Relaxed structures from a DFT study of these cases:
- MoCl5 adsorbed on a full inhibitor layer of (dimethylamino)dimethyl(3,3,3-trifluoropropyl)silane (bound by SiMe2(C2H4CF3)(NMe2) → SiC6H13NF3* + CH3*; 1.3 per nm²) on bare W(110)
- MoCl5 adsorbed on a full inhibitor layer of (dimethylamino)dimethyl(3,3,3-trifluoropropyl)silane (bound by SiMe2(C2H4CF3)(NMe2) → SiC6H13NF3* + CH3*; 1.3 per nm²), less one molecule per cell, on bare W(110)
- the reaction MoCl5 → MoCl4* + Cl* at a full inhibitor layer of (dimethylamino)dimethyl(3,3,3-trifluoropropyl)silane (bound by SiMe2(C2H4CF3)(NMe2) → SiC6H13NF3* + CH3*; 1.3 per nm²), less one molecule per cell, on bare W(110)

They can include metastable forms and reference structures, such as a clean host or a free molecule. Learned potentials proposed many of the starting structures, and made any amorphous part.

A slab (C14Cl5F6H32MoN2Si2W84, net moment 0.5 μB), relaxed in r2SCAN+rVV10 with the first 42 atoms held:
146
Lattice="12.9382 0 0 -5.9863 11.47 0 0 0 27.5" pbc="T T F"
W 3.862 0.273 6
W 11.586 0.819 6
W 6.373 1.365 6
W 1.159 1.912 6
W 8.883 2.458 6
W 3.669 3.004 6
W -1.545 3.55 6
W 6.179 4.096 6
W 0.965 4.643 6
W 8.69 5.189 6
W 3.476 5.735 6
W -1.738 6.281 6
W 5.986 6.827 6
W 0.772 7.374 6
W 8.497 7.92 6
W 3.283 8.466 6
W -1.931 9.012 6
W 5.793 9.558 6
W 0.579 10.104 6
W -4.635 10.651 6
W 3.09 11.197 6
W 0 0 8.235
W 7.724 0.546 8.235
W 2.51 1.092 8.235
W 10.235 1.639 8.235
W 5.021 2.185 8.235
W -0.193 2.731 8.235
W 7.531 3.277 8.235
W 2.317 3.823 8.235
W 10.042 4.37 8.235
W 4.828 4.916 8.235
W -0.386 5.462 8.235
W 7.338 6.008 8.235
W 2.124 6.554 8.235
W -3.09 7.101 8.235
W 4.635 7.647 8.235
W -0.579 8.193 8.235
W 7.145 8.739 8.235
W 1.931 9.285 8.235
W -3.283 9.832 8.235
W 4.441 10.378 8.235
W -0.772 10.924 8.235
W 3.487 5.708 10.446
W 3.865 0.247 10.482
W 11.579 0.819 10.479
W 6.376 1.37 10.483
W 1.14 1.926 10.465
W 8.882 2.467 10.462
W 3.658 2.995 10.476
W -1.551 3.556 10.455
W 6.181 4.088 10.482
W 0.972 4.658 10.459
W 8.679 5.179 10.498
W -1.735 6.293 10.484
W 5.995 6.826 10.47
W 0.778 7.386 10.487
W 8.511 7.923 10.48
W 3.294 8.455 10.475
W -1.928 9.006 10.47
W 5.802 9.568 10.478
W 0.577 10.075 10.474
W -4.642 10.679 10.485
W 3.085 11.195 10.456
W 7.782 0.52 12.553
W 10.236 1.594 12.642
W 5.058 2.178 12.618
W -0.243 2.811 12.575
W 4.821 4.882 12.602
W -0.422 5.464 12.62
W 2.15 6.507 12.621
W 4.632 7.592 12.63
W 7.102 8.779 12.605
W 4.484 10.349 12.625
W 2.428 1.131 12.674
W 2.33 3.833 12.704
W 9.986 4.411 12.657
W 7.302 5.987 12.694
W -3.116 7.099 12.658
W 1.964 9.279 12.702
W -3.288 9.877 12.691
W -0.785 10.875 12.659
W 0.019 0.057 12.765
W 7.527 3.248 12.819
W -0.545 8.207 12.758
C 11.862 1.729 14.332
C 5.404 8.872 14.302
H 2.438 10.216 14.574
Cl 4.964 0.655 14.727
H 10.783 1.736 14.668
H 4.935 9.81 14.706
H -0.645 2.636 14.813
H 7.024 6.665 14.834
Si 1.528 7.709 14.801
H 4.861 8.019 14.791
Cl -3.502 8.653 14.844
H 6.399 8.885 14.796
H 12.29 0.886 14.892
Si 8.573 4.556 14.886
H -0.358 5.656 14.928
Mo -3.453 11.295 14.914
Cl 2.276 2.387 14.963
N 7.348 3.179 15.119
N -0.262 7.786 15.112
H 5.649 4.445 15.318
C 2.2 9.414 15.332
H 8.783 1.636 15.365
C 7.646 6.072 15.542
H -1.855 6.464 15.471
C -0.769 6.483 15.544
H 7.124 1.169 15.725
H 3.361 6.439 15.702
C 7.851 1.976 15.813
H 5.375 2.771 15.795
C 6.098 3.581 15.808
H -2.03 4.457 15.802
H 3.158 9.247 15.829
H -0.532 9.773 15.819
H 1.918 5.506 15.927
H 8.366 6.784 15.938
Cl -5.57 10.851 15.893
H 1.521 9.918 16.017
C 2.329 6.51 16.062
C 9.931 4.164 16.181
C -0.638 8.754 16.171
H 9.979 3.079 16.267
H 6.956 5.8 16.342
H -1.672 8.612 16.467
H -0.466 6.258 16.574
H 8.007 2.175 16.88
H 6.304 3.826 16.857
H -0.015 8.61 17.062
Cl -2.601 11.261 17.199
C 2.339 6.885 17.545
C 9.705 4.761 17.569
H 9.801 5.85 17.571
H 2.531 7.948 17.712
F 4.66 6.472 17.783
H 8.711 4.528 17.961
H 1.399 6.636 18.042
F 3.318 4.808 18.14
F -0.965 4.493 18.21
C 3.434 6.142 18.269
C 10.695 4.228 18.573
F 10.6 2.89 18.708
F 3.45 6.421 19.582
F -2.425 4.767 19.789

A slab (C14Cl5F6H32MoN2Si2W84, net moment 2.3 μB), relaxed in r2SCAN+rVV10 with the first 42 atoms held:
146
Lattice="12.9382 0 0 -5.9863 11.47 0 0 0 27.5" pbc="T T F"
W 3.862 0.273 6
W 11.586 0.819 6
W 6.373 1.365 6
W 1.159 1.912 6
W 8.883 2.458 6
W 3.669 3.004 6
W -1.545 3.55 6
W 6.179 4.096 6
W 0.965 4.643 6
W 8.69 5.189 6
W 3.476 5.735 6
W -1.738 6.281 6
W 5.986 6.827 6
W 0.772 7.374 6
W 8.497 7.92 6
W 3.283 8.466 6
W -1.931 9.012 6
W 5.793 9.558 6
W 0.579 10.104 6
W -4.635 10.651 6
W 3.09 11.197 6
W 0 0 8.235
W 7.724 0.546 8.235
W 2.51 1.092 8.235
W 10.235 1.639 8.235
W 5.021 2.185 8.235
W -0.193 2.731 8.235
W 7.531 3.277 8.235
W 2.317 3.823 8.235
W 10.042 4.37 8.235
W 4.828 4.916 8.235
W -0.386 5.462 8.235
W 7.338 6.008 8.235
W 2.124 6.554 8.235
W -3.09 7.101 8.235
W 4.635 7.647 8.235
W -0.579 8.193 8.235
W 7.145 8.739 8.235
W 1.931 9.285 8.235
W -3.283 9.832 8.235
W 4.441 10.378 8.235
W -0.772 10.924 8.235
W -1.546 3.556 10.446
W 3.865 0.262 10.467
W 11.581 0.825 10.479
W 6.377 1.378 10.473
W 1.158 1.913 10.465
W 8.891 2.457 10.474
W 3.667 2.994 10.466
W 6.187 4.102 10.476
W 0.962 4.654 10.474
W 8.678 5.175 10.488
W 3.485 5.737 10.466
W -1.731 6.299 10.485
W 6.006 6.84 10.49
W 0.785 7.382 10.479
W 8.502 7.921 10.489
W 3.295 8.457 10.474
W -1.929 9.017 10.471
W 5.794 9.557 10.471
W 0.563 10.095 10.473
W -4.634 10.652 10.489
W 3.077 11.197 10.452
W -0.022 0.056 12.623
W 7.728 0.491 12.604
W 10.224 1.617 12.611
W 4.984 2.18 12.603
W 2.339 3.853 12.584
W 4.836 4.91 12.607
W -0.392 5.455 12.596
W -3.079 7.076 12.594
W 4.647 7.609 12.626
W 1.949 9.275 12.636
W -0.79 10.934 12.618
W 2.479 1.121 12.669
W -0.188 2.774 12.667
W 10.061 4.351 12.662
W 7.33 5.984 12.719
W 2.142 6.571 12.748
W 7.146 8.781 12.718
W -3.29 9.871 12.663
W 4.464 10.388 12.652
W 7.528 3.236 12.753
W -0.588 8.196 12.771
C 0.75 1.314 14.325
C 5.285 8.917 14.337
H 1.972 5.542 14.585
H 1.803 1.345 14.725
H 0.301 2.264 14.737
H 4.684 8.052 14.74
H 4.697 9.833 14.671
Si 8.508 4.528 14.826
H 6.879 6.608 14.812
H 0.254 0.515 14.914
Si 1.405 8.126 14.874
Cl -4.305 9.288 14.921
N 7.405 3.046 15.014
N -0.419 8.27 15.047
H 6.167 8.963 14.984
H 7.421 0.954 15.238
H -0.251 10.381 15.22
H 9.033 1.701 15.252
H 5.596 4.114 15.268
H -0.897 6.236 15.312
H 5.438 2.351 15.351
C 1.854 6.324 15.4
C 7.521 6.004 15.496
H -1.873 9.724 15.499
C 8.002 1.828 15.58
C 6.079 3.204 15.625
H -2.219 7.356 15.643
C -0.814 9.553 15.666
H 3.989 6.224 15.802
C -1.141 7.202 15.754
H -2.23 4.939 15.864
H 0.952 5.946 15.89
H 8.214 6.721 15.941
H 10.306 3.257 15.962
F 3.011 3.773 16.021
C 9.894 4.258 16.103
H 1.946 10.229 16.139
H 6.829 5.652 16.268
C 3.04 6.126 16.338
H 3.217 9.031 16.33
C 2.135 9.165 16.278
H 7.971 1.842 16.677
H 6.15 3.234 16.719
H -0.627 9.545 16.747
Cl 3.075 0.442 16.82
H -0.9 7.198 16.824
C 3.014 4.753 16.96
Cl 6.293 10.82 17.027
H 3.042 6.839 17.165
H 1.711 8.862 17.242
Mo -4.446 10.396 17.534
C 9.475 4.463 17.559
F 4.097 4.545 17.737
F 1.928 4.561 17.723
H 9.148 5.487 17.75
H 8.662 3.796 17.859
Cl -3.591 8.335 18.05
F -1.26 5.004 18.24
F 11.073 2.926 18.393
C 10.624 4.192 18.497
Cl -4.561 11.114 19.678
F 10.28 4.392 19.78

A slab (C14Cl5F6H32MoN2Si2W84, net moment 0.5 μB), relaxed in r2SCAN+rVV10 with the first 42 atoms held:
146
Lattice="12.9382 0 0 -5.9863 11.47 0 0 0 27.5" pbc="T T F"
W 3.862 0.273 6
W 11.586 0.819 6
W 6.373 1.365 6
W 1.159 1.912 6
W 8.883 2.458 6
W 3.669 3.004 6
W -1.545 3.55 6
W 6.179 4.096 6
W 0.965 4.643 6
W 8.69 5.189 6
W 3.476 5.735 6
W -1.738 6.281 6
W 5.986 6.827 6
W 0.772 7.374 6
W 8.497 7.92 6
W 3.283 8.466 6
W -1.931 9.012 6
W 5.793 9.558 6
W 0.579 10.104 6
W -4.635 10.651 6
W 3.09 11.197 6
W 0 0 8.235
W 7.724 0.546 8.235
W 2.51 1.092 8.235
W 10.235 1.639 8.235
W 5.021 2.185 8.235
W -0.193 2.731 8.235
W 7.531 3.277 8.235
W 2.317 3.823 8.235
W 10.042 4.37 8.235
W 4.828 4.916 8.235
W -0.386 5.462 8.235
W 7.338 6.008 8.235
W 2.124 6.554 8.235
W -3.09 7.101 8.235
W 4.635 7.647 8.235
W -0.579 8.193 8.235
W 7.145 8.739 8.235
W 1.931 9.285 8.235
W -3.283 9.832 8.235
W 4.441 10.378 8.235
W -0.772 10.924 8.235
W 1.146 1.925 10.431
W 3.489 5.716 10.449
W 3.872 0.247 10.47
W 11.576 0.822 10.472
W 6.376 1.371 10.483
W 8.899 2.474 10.484
W 3.666 3.01 10.461
W -1.548 3.557 10.459
W 6.186 4.089 10.481
W 0.97 4.661 10.462
W 8.674 5.172 10.491
W -1.745 6.289 10.495
W 5.996 6.838 10.477
W 0.778 7.388 10.482
W 8.504 7.916 10.483
W 3.292 8.462 10.482
W -1.929 9.014 10.465
W 5.805 9.574 10.483
W 0.573 10.074 10.48
W -4.632 10.665 10.481
W 3.076 11.194 10.457
W 7.755 0.531 12.56
W 2.435 1.175 12.603
W 10.24 1.595 12.641
W 5.038 2.175 12.618
W -0.236 2.79 12.565
W 4.81 4.893 12.595
W -0.37 5.511 12.606
W -3.087 7.055 12.614
W 4.632 7.609 12.634
W 4.494 10.383 12.625
W 0.021 0.053 12.745
W 2.31 3.863 12.697
W 7.31 5.982 12.699
W 2.153 6.541 12.658
W 7.129 8.749 12.659
W 1.949 9.29 12.709
W -3.283 9.865 12.688
W -0.808 10.895 12.671
W 7.498 3.248 12.806
W 9.986 4.361 12.77
W -0.575 8.208 12.764
C 11.222 2.824 14.311
C 5.354 8.919 14.315
H 2.346 10.228 14.604
H -0.645 2.83 14.656
H 10.83 3.793 14.707
H 6.889 6.772 14.653
H 4.827 9.861 14.655
Cl 4.859 0.609 14.791
Si 1.459 7.693 14.838
H 4.762 8.076 14.761
Mo -3.652 11.445 14.839
H 10.764 2.028 14.927
Cl 2.258 2.529 14.904
Si 8.457 4.626 14.933
Cl -4.037 8.977 14.879
H 6.279 8.956 14.911
H -0.513 5.696 14.989
N 7.268 3.203 15.077
N -0.36 7.829 15.064
Cl -0.042 0.084 15.232
H 5.518 4.392 15.229
H 8.81 1.788 15.412
C 7.447 6.159 15.401
H -2.016 6.575 15.364
C 2.121 9.414 15.351
H 7.176 1.144 15.539
C -0.938 6.564 15.528
H 5.306 2.724 15.744
C 5.997 3.56 15.747
H -0.542 9.845 15.695
C 7.805 2.009 15.761
H 4.029 6.187 15.761
H 8.144 6.857 15.861
H 3.08 9.262 15.85
C -0.815 8.853 16.029
H 1.436 9.898 16.046
H 6.69 5.888 16.137
H -1.897 8.815 16.129
H 1.617 5.588 16.155
C 1.982 6.603 16.332
C 9.497 4.415 16.542
H -2.544 5.026 16.46
H 9.852 3.386 16.61
H -0.73 6.403 16.594
C 3.47 6.551 16.631
H 7.817 2.15 16.848
H 6.179 3.839 16.788
H 3.871 7.531 16.904
H -0.381 8.667 17.019
H 1.449 6.994 17.209
Cl -3.159 11.43 17.205
F 3.517 4.346 17.497
C 8.795 4.781 17.85
C 3.801 5.632 17.777
H 8.43 5.809 17.856
H 7.942 4.134 18.065
F 5.127 5.685 18.073
F -2.132 5.473 18.891
F 3.143 5.951 18.903
C 9.734 4.658 19.023
F 10.212 3.404 19.158
F 9.132 4.982 20.179

A slab (C14Cl5F6H32MoN2Si2W84, net moment 0.5 μB), relaxed in r2SCAN+rVV10 with the first 42 atoms held:
146
Lattice="12.9382 0 0 -5.9863 11.47 0 0 0 27.5" pbc="T T F"
W 3.862 0.273 6
W 11.586 0.819 6
W 6.373 1.365 6
W 1.159 1.912 6
W 8.883 2.458 6
W 3.669 3.004 6
W -1.545 3.55 6
W 6.179 4.096 6
W 0.965 4.643 6
W 8.69 5.189 6
W 3.476 5.735 6
W -1.738 6.281 6
W 5.986 6.827 6
W 0.772 7.374 6
W 8.497 7.92 6
W 3.283 8.466 6
W -1.931 9.012 6
W 5.793 9.558 6
W 0.579 10.104 6
W -4.635 10.651 6
W 3.09 11.197 6
W 0 0 8.235
W 7.724 0.546 8.235
W 2.51 1.092 8.235
W 10.235 1.639 8.235
W 5.021 2.185 8.235
W -0.193 2.731 8.235
W 7.531 3.277 8.235
W 2.317 3.823 8.235
W 10.042 4.37 8.235
W 4.828 4.916 8.235
W -0.386 5.462 8.235
W 7.338 6.008 8.235
W 2.124 6.554 8.235
W -3.09 7.101 8.235
W 4.635 7.647 8.235
W -0.579 8.193 8.235
W 7.145 8.739 8.235
W 1.931 9.285 8.235
W -3.283 9.832 8.235
W 4.441 10.378 8.235
W -0.772 10.924 8.235
W 1.146 1.925 10.431
W 3.49 5.716 10.448
W 3.872 0.247 10.471
W 11.577 0.822 10.472
W 6.376 1.371 10.483
W 8.899 2.475 10.483
W 3.665 3.009 10.462
W -1.548 3.557 10.46
W 6.186 4.089 10.481
W 0.97 4.661 10.462
W 8.674 5.172 10.491
W -1.745 6.289 10.494
W 5.996 6.838 10.476
W 0.778 7.388 10.482
W 8.504 7.917 10.482
W 3.293 8.462 10.482
W -1.928 9.014 10.465
W 5.806 9.574 10.484
W 0.573 10.074 10.48
W -4.631 10.665 10.481
W 3.077 11.194 10.457
W 7.755 0.532 12.56
W 2.435 1.174 12.604
W 10.24 1.596 12.641
W 5.038 2.174 12.618
W -0.237 2.79 12.566
W 4.811 4.894 12.595
W -0.371 5.512 12.607
W -3.088 7.057 12.612
W 4.632 7.61 12.634
W 4.494 10.385 12.625
W 0.021 0.054 12.746
W 2.31 3.863 12.697
W 7.31 5.984 12.699
W 2.153 6.541 12.657
W 7.129 8.751 12.658
W 1.95 9.291 12.709
W -3.284 9.862 12.688
W -0.808 10.895 12.671
W 7.498 3.249 12.806
W 9.987 4.362 12.769
W -0.575 8.209 12.763
C 11.222 2.825 14.312
C 5.356 8.919 14.315
H 2.353 10.227 14.595
H -0.646 2.829 14.658
H 10.829 3.792 14.71
H 6.879 6.77 14.652
H 4.83 9.861 14.657
Cl 4.862 0.604 14.794
Si 1.46 7.693 14.837
H 4.765 8.076 14.763
Mo -3.651 11.45 14.843
H 10.763 2.027 14.926
Cl 2.258 2.533 14.905
Si 8.457 4.631 14.931
Cl -4.028 8.987 14.888
H 6.284 8.955 14.907
H -0.498 5.691 14.977
N 7.27 3.207 15.077
N -0.359 7.824 15.064
Cl -0.041 0.089 15.232
H 5.515 4.392 15.226
C 2.117 9.418 15.346
H 8.813 1.794 15.417
C 7.445 6.162 15.398
H -2.009 6.558 15.353
H 7.18 1.147 15.535
C -0.931 6.554 15.52
H 5.308 2.723 15.741
C 5.997 3.561 15.745
H -0.564 9.837 15.701
C 7.806 2.013 15.761
H 4.031 6.186 15.76
H 8.14 6.865 15.854
H 3.071 9.268 15.855
C -0.816 8.84 16.038
H 1.425 9.909 16.029
H 6.692 5.888 16.138
H 1.62 5.59 16.151
H -1.896 8.786 16.153
C 1.985 6.605 16.33
C 9.498 4.42 16.539
H -2.527 5.007 16.454
H 9.829 3.383 16.616
H -0.725 6.386 16.585
C 3.473 6.551 16.63
H 7.813 2.152 16.849
H 6.176 3.84 16.787
H 3.875 7.53 16.903
H -0.364 8.661 17.021
H 1.452 6.995 17.207
Cl -3.158 11.45 17.208
F 3.514 4.346 17.495
C 8.803 4.812 17.843
C 3.8 5.631 17.776
H 8.502 5.861 17.854
H 7.91 4.217 18.042
F 5.127 5.68 18.072
F -2.092 5.357 18.909
F 3.143 5.951 18.902
C 9.718 4.621 19.026
F 10.104 3.335 19.162
F 9.127 4.983 20.176

A slab (C7Cl5F3H16MoNSiW84, net moment 0.3 μB), relaxed in r2SCAN+rVV10 with the first 42 atoms held:
118
Lattice="12.9382 0 0 -5.9863 11.47 0 0 0 25" pbc="T T F"
W 3.862 0.273 6
W 11.586 0.819 6
W 6.373 1.365 6
W 1.159 1.912 6
W 8.883 2.458 6
W 3.669 3.004 6
W -1.545 3.55 6
W 6.179 4.096 6
W 0.965 4.643 6
W 8.69 5.189 6
W 3.476 5.735 6
W -1.738 6.281 6
W 5.986 6.827 6
W 0.772 7.374 6
W 8.497 7.92 6
W 3.283 8.466 6
W -1.931 9.012 6
W 5.793 9.558 6
W 0.579 10.104 6
W -4.635 10.651 6
W 3.09 11.197 6
W 0 0 8.235
W 7.724 0.546 8.235
W 2.51 1.092 8.235
W 10.235 1.639 8.235
W 5.021 2.185 8.235
W -0.193 2.731 8.235
W 7.531 3.277 8.235
W 2.317 3.823 8.235
W 10.042 4.37 8.235
W 4.828 4.916 8.235
W -0.386 5.462 8.235
W 7.338 6.008 8.235
W 2.124 6.554 8.235
W -3.09 7.101 8.235
W 4.635 7.647 8.235
W -0.579 8.193 8.235
W 7.145 8.739 8.235
W 1.931 9.285 8.235
W -3.283 9.832 8.235
W 4.441 10.378 8.235
W -0.772 10.924 8.235
W 3.867 0.271 10.462
W 11.596 0.821 10.48
W 6.372 1.358 10.468
W 1.163 1.913 10.476
W 8.901 2.449 10.472
W 3.674 3.006 10.478
W -1.536 3.546 10.457
W 6.17 4.121 10.468
W 0.971 4.658 10.468
W 8.684 5.183 10.488
W 3.468 5.744 10.465
W -1.727 6.277 10.49
W 5.978 6.831 10.467
W 0.775 7.386 10.484
W 8.49 7.904 10.486
W 3.28 8.457 10.476
W -1.939 8.998 10.478
W 5.801 9.565 10.461
W 0.566 10.096 10.476
W -4.627 10.661 10.47
W 3.093 11.196 10.469
W 10.227 1.595 12.648
W -0.101 2.747 12.623
W 7.511 3.272 12.595
W 2.372 3.867 12.601
W 4.826 4.903 12.645
W -0.361 5.442 12.599
W 4.626 7.703 12.581
W 7.127 8.798 12.608
W 1.934 9.305 12.649
W -3.302 9.834 12.607
W 4.436 10.408 12.628
W -0.806 10.911 12.602
W 7.697 0.502 12.673
W 2.524 1.106 12.669
W 4.982 2.15 12.656
W 10.079 4.349 12.696
W 2.132 6.567 12.735
W -3.091 7.114 12.674
W 6.946 11.458 12.658
W 7.324 6.007 12.753
W -0.622 8.176 12.807
C 0.772 1.283 14.348
H 2.18 5.629 14.599
Cl 7.005 2.048 14.709
H 1.82 1.291 14.757
H 0.338 2.234 14.752
Mo 8.275 4.417 14.777
H 0.253 0.469 14.905
Cl 10.317 2.959 14.852
Cl 5.914 5.344 14.903
Cl 8.603 6.899 14.862
Si 1.338 8.132 14.865
N -0.487 8.223 15.097
H -0.398 10.349 15.212
H -1.048 6.19 15.415
C 1.836 6.356 15.402
H -1.992 9.635 15.544
C -0.916 9.51 15.69
H 0.931 5.86 15.753
C -1.108 7.158 15.915
H 1.897 10.32 15.964
F 3.209 3.942 16.054
H 3.893 6.561 16.098
H -2.161 7.387 16.06
H 3.174 9.131 16.179
C 2.091 9.268 16.174
C 2.914 6.268 16.48
H -0.692 9.536 16.762
H -0.632 7.099 16.901
C 3.023 4.866 17.028
Cl 8.219 4.263 17.164
H 1.704 9.036 17.173
H 2.687 6.909 17.334
F 1.893 4.505 17.678
F 4.039 4.744 17.891

A slab (C7Cl5F3H16MoNSiW84), relaxed in r2SCAN+rVV10 with the first 42 atoms held:
118
Lattice="12.9382 0 0 -5.9863 11.47 0 0 0 25" pbc="T T F"
W 3.862 0.273 6
W 11.586 0.819 6
W 6.373 1.365 6
W 1.159 1.912 6
W 8.883 2.458 6
W 3.669 3.004 6
W -1.545 3.55 6
W 6.179 4.096 6
W 0.965 4.643 6
W 8.69 5.189 6
W 3.476 5.735 6
W -1.738 6.281 6
W 5.986 6.827 6
W 0.772 7.374 6
W 8.497 7.92 6
W 3.283 8.466 6
W -1.931 9.012 6
W 5.793 9.558 6
W 0.579 10.104 6
W -4.635 10.651 6
W 3.09 11.197 6
W 0 0 8.235
W 7.724 0.546 8.235
W 2.51 1.092 8.235
W 10.235 1.639 8.235
W 5.021 2.185 8.235
W -0.193 2.731 8.235
W 7.531 3.277 8.235
W 2.317 3.823 8.235
W 10.042 4.37 8.235
W 4.828 4.916 8.235
W -0.386 5.462 8.235
W 7.338 6.008 8.235
W 2.124 6.554 8.235
W -3.09 7.101 8.235
W 4.635 7.647 8.235
W -0.579 8.193 8.235
W 7.145 8.739 8.235
W 1.931 9.285 8.235
W -3.283 9.832 8.235
W 4.441 10.378 8.235
W -0.772 10.924 8.235
W 3.876 0.273 10.456
W 11.61 0.817 10.469
W 6.376 1.375 10.48
W 1.167 1.904 10.46
W 8.885 2.471 10.474
W 3.662 3.003 10.466
W -1.549 3.532 10.488
W 6.16 4.108 10.451
W 0.962 4.646 10.489
W 8.671 5.181 10.489
W 3.469 5.752 10.466
W -1.726 6.282 10.492
W 5.988 6.838 10.479
W 0.775 7.381 10.488
W 8.5 7.912 10.479
W 3.286 8.468 10.482
W -1.93 9.004 10.472
W 5.79 9.56 10.458
W 0.572 10.101 10.468
W -4.628 10.645 10.471
W 3.102 11.202 10.47
W 7.684 0.554 12.644
W 10.276 1.587 12.646
W 4.976 2.196 12.643
W 2.362 3.854 12.583
W 4.833 4.954 12.609
W -0.372 5.491 12.616
W -3.098 7.129 12.642
W 4.617 7.654 12.616
W 1.935 9.318 12.64
W -3.265 9.861 12.6
W -0.803 10.9 12.593
W -5.959 11.425 12.609
W 2.522 1.112 12.663
W -0.124 2.702 12.695
W 7.518 3.336 12.685
W 10.016 4.306 12.73
W 7.293 5.965 12.668
W 2.107 6.567 12.75
W 7.162 8.776 12.652
W 4.431 10.364 12.668
W -0.636 8.184 12.806
C 0.829 1.139 14.372
Cl -1.028 4.169 14.626
H 1.949 5.634 14.649
Cl 8.087 7.319 14.58
H 1.914 1.103 14.706
Cl 6.754 1.857 14.719
Mo 9.068 2.763 14.663
H 0.374 0.23 14.833
H 0.421 1.985 14.944
Si 1.35 8.206 14.875
Cl 10.242 0.508 14.994
H -0.292 10.514 15.042
N -0.477 8.392 15.085
C 1.842 6.433 15.446
H -1.918 9.891 15.44
H -1.026 6.412 15.608
C -0.845 9.732 15.582
H 3.992 6.589 15.742
F 3.37 4.011 15.898
C -1.202 7.428 15.935
H -2.274 7.62 15.865
H 0.977 6.046 15.994
H 1.897 10.367 16.039
H 3.195 9.198 16.199
C 2.11 9.312 16.208
C 3.094 6.338 16.314
H -0.605 9.836 16.647
Cl 9.173 3.951 16.666
C 3.286 4.951 16.871
H -0.895 7.535 16.983
H 3.044 7.008 17.174
H 1.734 9.033 17.2
F 4.409 4.861 17.602
F 2.258 4.583 17.667

A slab (C7Cl5F3H16MoNSiW84), relaxed in r2SCAN+rVV10 with the first 42 atoms held:
118
Lattice="12.9382 0 0 -5.9863 11.47 0 0 0 25" pbc="T T F"
W 3.862 0.273 6
W 11.586 0.819 6
W 6.373 1.365 6
W 1.159 1.912 6
W 8.883 2.458 6
W 3.669 3.004 6
W -1.545 3.55 6
W 6.179 4.096 6
W 0.965 4.643 6
W 8.69 5.189 6
W 3.476 5.735 6
W -1.738 6.281 6
W 5.986 6.827 6
W 0.772 7.374 6
W 8.497 7.92 6
W 3.283 8.466 6
W -1.931 9.012 6
W 5.793 9.558 6
W 0.579 10.104 6
W -4.635 10.651 6
W 3.09 11.197 6
W 0 0 8.235
W 7.724 0.546 8.235
W 2.51 1.092 8.235
W 10.235 1.639 8.235
W 5.021 2.185 8.235
W -0.193 2.731 8.235
W 7.531 3.277 8.235
W 2.317 3.823 8.235
W 10.042 4.37 8.235
W 4.828 4.916 8.235
W -0.386 5.462 8.235
W 7.338 6.008 8.235
W 2.124 6.554 8.235
W -3.09 7.101 8.235
W 4.635 7.647 8.235
W -0.579 8.193 8.235
W 7.145 8.739 8.235
W 1.931 9.285 8.235
W -3.283 9.832 8.235
W 4.441 10.378 8.235
W -0.772 10.924 8.235
W 6.168 4.116 10.445
W 3.864 0.272 10.478
W 11.609 0.807 10.46
W 6.371 1.373 10.48
W 1.145 1.897 10.473
W 8.885 2.456 10.473
W 3.664 2.999 10.473
W -1.56 3.546 10.455
W 0.963 4.651 10.465
W 8.697 5.178 10.468
W 3.481 5.753 10.475
W -1.725 6.286 10.475
W 5.998 6.836 10.481
W 0.777 7.387 10.486
W 8.509 7.906 10.454
W 3.278 8.464 10.474
W -1.924 9.018 10.467
W 5.792 9.561 10.478
W 0.57 10.096 10.486
W -4.631 10.652 10.496
W 3.084 11.198 10.469
W 5.033 2.271 12.635
W -0.158 2.738 12.634
W 2.341 3.869 12.567
W 4.811 4.868 12.645
W -0.401 5.434 12.571
W -3.111 7.106 12.587
W 4.619 7.612 12.645
W -3.302 9.788 12.627
W 4.451 10.333 12.633
W -0.819 10.913 12.618
W 0.024 0.036 12.72
W 7.727 0.505 12.701
W 2.465 1.056 12.719
W 10.232 1.638 12.658
W 7.528 3.279 12.654
W 10.051 4.385 12.729
W 7.352 6.052 12.654
W 7.189 8.782 12.655
W 1.973 9.266 12.671
W 2.11 6.557 12.752
W -0.604 8.218 12.793
C 0.677 1.437 14.449
H 1.841 5.401 14.426
Cl 4.299 0.978 14.583
Mo 8.863 2.46 14.588
Cl 5.711 6.19 14.581
Cl 6.057 9.995 14.615
H 0.207 2.461 14.654
H 1.706 1.593 14.833
Si 1.342 8.003 14.885
N -0.492 8.128 15.071
H 0.196 0.797 15.196
H -1.013 6.079 15.193
Cl 7.655 0.564 15.27
Cl 10.035 4.354 15.319
C 1.755 6.154 15.282
H -0.325 10.208 15.435
H -2.306 7.201 15.582
H -1.961 9.544 15.598
H 0.81 5.797 15.695
C -1.231 7.022 15.692
H 3.633 5.177 15.752
C -0.9 9.354 15.785
C 2.89 5.804 16.248
H 3.171 8.886 16.295
C 2.084 8.854 16.396
H 1.744 9.877 16.519
H 3.413 6.671 16.652
H -0.991 6.936 16.761
H -0.739 9.235 16.863
F 1.803 3.847 17.01
H 1.829 8.29 17.299
C 2.377 5.005 17.412
F 1.436 5.674 18.119
F 3.359 4.682 18.27
